Simulation summary

crystal & symmetry & system & theory & remark & A_iso(⁸⁹Y) [MHz] & axial component b of the ⁸⁹Y hyperfine tensor (where A∥ = a + 2b) [MHz] \\
\hline
cubic yttrium sesquioxide & Ia-3 & Ni_Y center, charge 0, spin 1/2, on the Y site with 6 O at a mean 2.28 Å, about Ci symmetry, nucleus: Y with 6 O at 2.24 to 2.34 Å, 3.4 Å from the atom with the most spin, mean of 2 alike & DD-PBE0 on HSE06 geometries & hardly checked against measurements for such a metal; the isotropic part lacks core polarization & -1.11 & 0.20 \\